[PBEsol] Ti substituting for Co at the Σ3 (112)[1-10] symmetric tilt grain boundary in fluorite CoSi2, 0.96 solute atoms per nm² (remark: not checked against measurements): lowest segregation energy relative to the same kind of site in bulk CoSi2 (negative if bound) = -0.52 eV